Computed values

At the r2SCAN+rVV10 shifted to the HSE06 gap level, C₁₀H₂₂N₄O₈ [P1] shows a refractive index at 589 nm (at 39° from b) of 1.52, a refractive index at 589 nm (at 15° from c) of 1.64 and a refractive index at 589 nm (at 32° from a) of 1.78.
According to r2SCAN+U shifted to the HSE06 gap, Ca₂Cr₃O₈ [P1̄] has a refractive index at 589 nm (at 19° from c) of 2.17, a refractive index at 589 nm (at 29° from a) of 2.55 and a refractive index at 589 nm (at 37° from b) of 3.17.
At the r2SCAN shifted to the HSE06 gap level, Np₂PuS₆ [Immm] shows a refractive index at 589 nm (along a) of 3.37, a refractive index at 589 nm (along b) of 3.68 and a refractive index at 589 nm (along c) of 3.58.
According to r2SCAN+rVV10 shifted to the HSE06 gap, GaSiSe3 [C2/m] has a refractive index at 589 nm (at 18° from a) of 2.74, a refractive index at 589 nm (at 27° from c) of 2.97 and a refractive index at 589 nm (along b) of 2.99.